{"compound": "low-density non-crystalline InGaZnO4 (mass density 4.75 g/cm³)", "system": "In atom (bonded to 6 O; 2.53 Å from the defect) at interstitial H (charge +1; as a hydroxyl; nearest metals In at 2.5 Å, In at 2.6 Å, In at 2.7 Å, Zn at 2.9 Å and Ga at 3.2 Å)", "method": "HSE06 on r²SCAN geometries", "remark": "such values missed their lab check, which had only other elements; a learned potential made the glass", "¹¹⁵In NMR quadrupolar coupling parameter C_Q [MHz]": 250}
{"compound": "gas-phase ion-pair formation e⁻ + CF3C≡CH → CF3⁺ + C2H⁻ + e⁻", "system": "parent molecule: 3,3,3-trifluoropropyne", "method": "PBE0-D3(BJ)//ωB97X-D3(BJ)", "remark": "not checked against measurements", "minimum energy thermochemically required for the reaction at 0 K [eV]": 11.45}
{"compound": "a-HfO2 slab with 6.7 surface OH per nm²", "system": "reaction O-H* + MoO2Cl2 → O-MoO2Cl* + HCl at a full inhibitor layer of butanethiol (bound by BuSH + OH* → C4H9S* + H2O; 3.3 per nm²), 1.19 nm² cell", "method": "HSE06-D3(BJ)//r²SCAN+rVV10", "remark": "not checked against measurements; one patch of a glass that a learned potential made", "final-state energy with products adsorbed, relative to reactants at infinite separation [eV]": -0.67, "overall reaction energy, separated reactants to separated products [eV]": -0.43}
{"compound": "SiC", "space_group": "P63mc", "system": "Se on Si's site at the stacking fault (4,1) on (0001), 4H polytype, Zhdanov numbers counted towards the Si face, charge 0, relative to its cubic site in the bulk", "method": "HSE06 on r²SCAN geometries (VASP)", "remark": "not checked against measurements; a lower structure may be missing", "site energy at 0.3 Å from the fault center toward the cation face (cubic stacking) [eV]": 0.052, "relative energy of the site in a cubic-stacked layer 2.2 Å from the fault centre towards the anion-terminated face [eV]": 0.092, "relative energy of the site in a cubic-stacked layer 4.7 Å from the fault centre towards the anion-terminated face [eV]": -0.014}
{"compound": "CaNiIn4", "space_group": "Cmcm", "system": "r2SCAN structure, axes a < c < b", "method": "LAK + Boltzmann transport with a constant mean free path", "remark": "the same calculation in r2SCAN missed its lab check", "effective carrier density derived from the magnitude of the averaged Hall coefficient at 295 K [×10²² cm⁻³]": 3.20, "carrier Hall mobility normalised to a mean free path of 1 nm at 295 K [cm² V⁻¹ s⁻¹]": 1.19}
{"compound": "the gas-phase dissociation ZrOCl → ZrCl + O", "method": "B2GP-PLYP-D3(BJ)//ωB97X-D3(BJ)", "remark": "not checked against measurements; a ground state's spin is unsure", "D_0 [eV]": 8.07}
{"compound": "gas-phase reaction Si(NHiPr)(OMe)3 → SiH(OMe)3 + HN=CMe2", "method": "r²SCAN-D4//PBE0-D3(BJ)", "remark": "not checked against measurements", "single-step barrier height in enthalpy at 298 K [kJ mol⁻¹]": 282.0}
{"compound": "zinc blende SiGe", "system": "Si interstitial, an ordered alloy, net spin 0 μB at charge +2 and 1 μB at charge +1", "method": "HISS", "remark": "it has rearranged away from the named sites; one charge is never the lowest (negative U); one vibration describes it poorly; such values missed their lab check", "Huang–Rhys factor on the q = +2 potential energy surface, starting from the q = +1 structure": 47, "effective harmonic phonon energy of the q = +2 potential energy curve in the +2/+1 configuration coordinate diagram [meV]": 21, "Huang–Rhys factor on the q = +1 potential energy surface, starting from the q = +2 structure": 8.5, "effective harmonic phonon energy of the q = +1 potential energy curve in the +2/+1 configuration coordinate diagram [meV]": 12}
{"compound": "molecular O2 trapped interstitially in an amorphous In/Ga/Zn oxide, In:Ga:Zn = 1:4:1", "system": "at a site beside a void where it rests at charge 0 as a triplet O2 molecule, with O bonded to no metal, and O bonded to In at 2.62 Å, Fermi level at the conduction band minimum, against O2 gas", "method": "HSE06 (relaxed in HSE06)", "remark": "a learned potential made the glass; not checked against measurements, and a related check on crystals missed; without dispersion; one site in one model; includes a lasting rearrangement of the glass", "formation energy at charge 0 [eV]": 1.69}
{"compound": "solution-phase reaction CH3C(O)OOH + SiH2(CH3)(SiH2OH) → CH3COOH + SiH2(CH3)(OSiH2OH) (solvent: water)", "system": "undissociated molecules at 1 mol/L in pure water, no explicit solvent", "method": "LC-ωPBE-D3(BJ)/SMD//B3LYP-D4", "remark": "checked against only a few measurements", "Gibbs free energy of reaction at 25 °C [kJ mol⁻¹]": -542.3}
{"compound": "gaseous MoH4", "method": "PBE0-D3(BJ)", "total dipole moment [D]": 0.01, "highest occupied molecular orbital eigenvalue, ε_HOMO [eV]": -7.32, "theoretical frontier orbital energy gap [eV]": 5.09, "ZPE correction to the electronic energy [kJ mol⁻¹]": 64.2, "standard absolute molar entropy, 298 K [J/(mol K)]": 238, "ω of the strongest IR band (harmonic) [1/cm]": 1899}
{"compound": "H3PO4 attack on a GeH2(SiH3)-OH cluster representing SiGe with Ge–O bond rupture in aqueous medium", "system": "3 further explicit waters, etchant at 1 mol/L, associative path", "method": "ωB97M-V/C-PCM//B3LYP-D4", "remark": "this method missed its lab check", "relative Gibbs energy of the pre-reactive complex (25 °C, separated reactants as zero) [kJ mol⁻¹]": 21.5, "activation free energy ΔG‡ from the isolated reactants to TS1 at 25 °C (H transfer with formation of the Ge-O bond) [kJ mol⁻¹]": 50.8, "Gibbs free energy change for forming the intermediate adduct from the separated reactants at 25 °C [kJ mol⁻¹]": 1.8, "Gibbs free energy change from the separated reactants to the product complex at 25 °C [kJ mol⁻¹]": -6.5}